Calculated properties

Task: estimate the r2SCAN result for a Ga atom (bonded to 5 O; 2.62 Å from the defect) at interstitial H (charge +1; as a hydroxyl; nearest metals Ga at 2.4 Å, Ga at 2.4 Å, Ga at 2.6 Å, Ga at 2.7 Å and Ga at 3.4 Å) in amorphous form of Ga2O3 (remark: not checked against measurements; a learned potential made the glass; without the cell's charged background, about 0.2 eV higher per unit of positive charge; with the core hole its sign may differ).
Answer: initial-state Ga 1s binding energy relative to the average for gallium in the defect-free film 0.71 eV and ΔE_B(Ga 1s, initial state) with respect to the same site in the defect-free cell 0.28 eV

Q: What does r2SCAN give for a Ga atom (neighbours O at 1.80, 1.84, 1.88 and 1.90 Å; nearest metal Zn at 3.11 Å) in amorphous Ga-Zn mixed oxide with a molar Ga-to-Zn ratio of 1:2 (defect-free, quenched sample 5) (remark: not checked against measurements; a learned potential made the glass)?
A: The initial-state Ga 1s binding energy relative to the average for gallium in the defect-free film is -0.19 eV.

Task: estimate the r2SCAN result for a Ga atom (bonded to 5 O; 3.08 Å from the defect) at an O vacancy with one H 3.0 Å away (charge -1; as H on metal; the missing O was bonded to 2 In and 1 Zn; the metals nearest to the vacant site are In at 1.4 Å, In at 2.4 Å, Zn at 2.6 Å, Ga at 3.1 Å and In at 3.7 Å) in amorphous InGaZnO4 of low density (4.75 g/cm³) (remark: not checked against measurements; a learned potential made the glass; metals trap two of the electrons, and in HSE06 such forms are almost never as stable as charge +1; without the cell's charged background, about 0.2 eV higher per unit of positive charge; with the core hole its sign may differ).
Answer: initial-state Ga 1s binding energy relative to the average for gallium in the defect-free film -0.03 eV and ΔE_B(Ga 1s, initial state) with respect to the same site in the defect-free cell -0.17 eV

Task: estimate the r2SCAN result for a Ga atom (with a share of the trapped electrons; neighbours O at 1.86, 1.88 and 1.89 Å; nearest metal In at 2.86 Å; 1.56 Å from the defect) at an O vacancy (charge 0; the missing O was bonded to 2 In and 1 Ga; nearest metals Ga at 1.6 Å, In at 1.9 Å, In at 2.6 Å, Ga at 3.1 Å and In at 3.6 Å) in amorphous In-Ga mixed oxide with a molar In-to-Ga ratio of 2:1 (remark: not checked against measurements; a learned potential made the glass; with the core hole its sign may differ).
Answer: initial-state Ga 1s binding energy relative to the average for gallium in the defect-free film 0.02 eV and ΔE_B(Ga 1s, initial state) with respect to the same site in the defect-free cell 0.32 eV

Q: What does r2SCAN give for a Ga atom (bonded to 5 O; 3.24 Å from the defect) at interstitial H (charge -1; as a hydroxyl; nearest metals Ga at 2.4 Å, Ga at 2.6 Å, Zn at 2.6 Å, Ga at 2.7 Å and Zn at 2.9 Å) in amorphous Ga-Zn oxide (Ga:Zn = 5:1) (remark: not checked against measurements; a learned potential made the glass; metals trap two of the electrons; includes a lasting rearrangement of the glass; without the cell's charged background, about 0.2 eV higher per unit of positive charge; with the core hole its sign may differ)?
A: The initial-state Ga 1s binding energy relative to the average for gallium in the defect-free film is 0.32 eV and the ΔE_B(Ga 1s, initial state) with respect to the same site in the defect-free cell is 0.24 eV.

Task: estimate the r2SCAN result for a Ga atom (bonded to 5 O; 3.59 Å from the defect) at an O vacancy holding one H (charge +1; as H on metal; the missing O was bonded to 3 Ga; nearest metals Ga at 1.9 Å, Ga at 2.2 Å, Ga at 2.5 Å, Ga at 3.4 Å and Ga at 3.4 Å) in amorphous In-Ga mixed oxide with a molar In-to-Ga ratio of 1:5 (remark: not checked against measurements; a learned potential made the glass; includes a lasting rearrangement of the glass; without the cell's charged background, about 0.2 eV higher per unit of positive charge; with the core hole its sign may differ).
Answer: initial-state Ga 1s binding energy relative to the average for gallium in the defect-free film 0.36 eV and ΔE_B(Ga 1s, initial state) with respect to the same site in the defect-free cell 0.42 eV

Task: estimate the r2SCAN result for a Ga atom (bonded to 4 O; 2.76 Å from the defect) at interstitial H (charge -1; as a hydroxyl; nearest metals Zn at 2.3 Å, Zn at 2.7 Å, Zn at 2.7 Å, Ga at 2.8 Å and In at 2.8 Å) in amorphous multicomponent oxide with In, Ga and Zn cations in a mole ratio of 1:1:4 (remark: not checked against measurements; a learned potential made the glass; metals trap two of the electrons, and in HSE06 such forms are almost never as stable as charge +1; includes a lasting rearrangement of the glass; without the cell's charged background, about 0.2 eV higher per unit of positive charge; with the core hole its sign may differ).
Answer: initial-state Ga 1s binding energy relative to the average for gallium in the defect-free film 0.01 eV and ΔE_B(Ga 1s, initial state) with respect to the same site in the defect-free cell -0.16 eV

Q: What does r2SCAN give for a Ga atom (bonded to 5 O; 3.50 Å from the defect) at interstitial H (charge -1; as H on metal; nearest metals Ga at 1.8 Å, In at 2.1 Å, In at 2.4 Å, In at 3.3 Å and Ga at 3.5 Å) in amorphous In-Ga oxide (In:Ga = 1:2) (remark: not checked against measurements; a learned potential made the glass; usually not the lowest form at this charge; includes a lasting rearrangement of the glass; without the cell's charged background, about 0.2 eV higher per unit of positive charge; with the core hole its sign may differ)?
A: The initial-state Ga 1s binding energy relative to the average for gallium in the defect-free film is -0.53 eV and the ΔE_B(Ga 1s, initial state) with respect to the same site in the defect-free cell is -0.08 eV.

Q: What does r2SCAN give for a Ga atom (bonded to 5 O; 3.54 Å from the defect) at an O vacancy (charge +2; the missing O was bonded to 2 Ga and 1 Zn; nearest metals Ga at 2.1 Å, Zn at 2.1 Å, Ga at 2.5 Å, Zn at 2.8 Å and Ga at 3.1 Å) in amorphous Ga-Zn mixed oxide with a molar Ga-to-Zn ratio of 2:1 (remark: not checked against measurements; a learned potential made the glass; includes a lasting rearrangement of the glass; without the cell's charged background, about 0.2 eV higher per unit of positive charge; with the core hole its sign may differ)?
A: The initial-state Ga 1s binding energy relative to the average for gallium in the defect-free film is 0.34 eV and the ΔE_B(Ga 1s, initial state) with respect to the same site in the defect-free cell is 0.23 eV.

Task: estimate the r2SCAN result for a Ga atom (bonded to 4 O; 3.53 Å from the defect) at an O vacancy holding one H (charge +1; as H on metal; the missing O was bonded to 2 Ga and 1 Zn; nearest metals Ga at 1.8 Å, Zn at 2.0 Å, Ga at 3.1 Å, Ga at 3.5 Å and Zn at 3.6 Å) in amorphous Ga-Zn mixed oxide with a molar Ga-to-Zn ratio of 1:1 (remark: not checked against measurements; a learned potential made the glass; without the cell's charged background, about 0.2 eV higher per unit of positive charge; with the core hole its sign may differ).
Answer: initial-state Ga 1s binding energy relative to the average for gallium in the defect-free film -0.07 eV and ΔE_B(Ga 1s, initial state) with respect to the same site in the defect-free cell 0.08 eV

Task: estimate the r2SCAN result for a Ga atom (neighbours O at 1.83, 1.84 and 1.95 Å; H at 1.52 Å; nearest metal In at 3.11 Å; 1.52 Å from the defect) at an O vacancy holding two H (charge 0; as two H on metals; the missing O was bonded to 2 In and 2 Ga; nearest metals Ga at 2.2 Å, In at 2.3 Å, In at 2.4 Å, Ga at 2.5 Å and In at 3.4 Å) in amorphous multicomponent oxide with In, Ga and Zn cations in a mole ratio of 2:3:1 (remark: not checked against measurements; a learned potential made the glass; with the core hole its sign may differ).
Answer: initial-state Ga 1s binding energy relative to the average for gallium in the defect-free film 0.08 eV and ΔE_B(Ga 1s, initial state) with respect to the same site in the defect-free cell -0.18 eV

Task: estimate the r2SCAN result for a Ga atom (bonded to 5 O; 3.96 Å from the defect) at an O vacancy holding two H (charge +2; as one H on metal and a hydroxyl; the missing O was bonded to 1 In, 1 Ga and 1 Zn; nearest metals Ga at 2.0 Å, In at 2.2 Å, Zn at 2.2 Å, Ga at 3.2 Å and Ga at 3.8 Å) in amorphous multicomponent oxide with In, Ga and Zn cations in a mole ratio of 1:4:1 (remark: not checked against measurements; a learned potential made the glass; without the cell's charged background, about 0.2 eV higher per unit of positive charge; with the core hole its sign may differ).
Answer: initial-state Ga 1s binding energy relative to the average for gallium in the defect-free film -0.40 eV and ΔE_B(Ga 1s, initial state) with respect to the same site in the defect-free cell 0.12 eV

Task: estimate the r2SCAN result for a Ga atom (bonded to 4 O; 3.33 Å from the defect) at an O vacancy (charge +2; the missing O was bonded to 2 In, 1 Ga and 1 Zn; nearest metals Ga at 2.1 Å, In at 2.3 Å, Zn at 2.6 Å, In at 3.1 Å and Zn at 3.3 Å) in amorphous multicomponent oxide with In, Ga and Zn cations in a mole ratio of 1:2:1 (remark: not checked against measurements; a learned potential made the glass; without the cell's charged background, about 0.2 eV higher per unit of positive charge; with the core hole its sign may differ).
Answer: initial-state Ga 1s binding energy relative to the average for gallium in the defect-free film 0.32 eV and ΔE_B(Ga 1s, initial state) with respect to the same site in the defect-free cell 0.04 eV

Q: What does r2SCAN give for a Ga atom (bonded to 5 O; 3.60 Å from the defect) at an O vacancy (charge 0; the missing O was bonded to 1 In, 1 Ga and 1 Zn; nearest metals Zn at 2.1 Å, In at 2.3 Å, Ga at 2.5 Å, Ga at 2.6 Å and Zn at 3.2 Å) in amorphous In-Ga-Zn oxide (In:Ga:Zn = 3:2:1) (remark: not checked against measurements; a learned potential made the glass; with the core hole its sign may differ)?
A: The initial-state Ga 1s binding energy relative to the average for gallium in the defect-free film is 0.31 eV and the ΔE_B(Ga 1s, initial state) with respect to the same site in the defect-free cell is 0.05 eV.

Q: What does r2SCAN give for a Ga atom (bonded to 4 O; 3.54 Å from the defect) at an O vacancy (charge +2; the missing O was bonded to 3 In; nearest metals In at 2.2 Å, In at 2.5 Å, In at 3.1 Å, Ga at 3.5 Å and In at 3.5 Å) in amorphous multicomponent oxide with In, Ga and Zn cations in a mole ratio of 3:1:1 (remark: not checked against measurements; a learned potential made the glass; without the cell's charged background, about 0.2 eV higher per unit of positive charge; with the core hole its sign may differ)?
A: The initial-state Ga 1s binding energy relative to the average for gallium in the defect-free film is -0.03 eV and the ΔE_B(Ga 1s, initial state) with respect to the same site in the defect-free cell is 0.06 eV.

Q: What does r2SCAN give for a Ga atom (bonded to 4 O and 1 H; to 4 O without the defect; 2.03 Å from the defect) at interstitial H (charge -1; as H on metal; nearest metals Zn at 1.7 Å, Ga at 2.0 Å, Zn at 2.0 Å, Ga at 3.1 Å and Zn at 3.2 Å) in amorphous multicomponent oxide with In, Ga and Zn cations in a mole ratio of 2:1:2 (remark: not checked against measurements; a learned potential made the glass; usually not the lowest form at this charge; without the cell's charged background, about 0.2 eV higher per unit of positive charge; with the core hole its sign may differ)?
A: The initial-state Ga 1s binding energy relative to the average for gallium in the defect-free film is 0.06 eV and the ΔE_B(Ga 1s, initial state) with respect to the same site in the defect-free cell is 0.07 eV.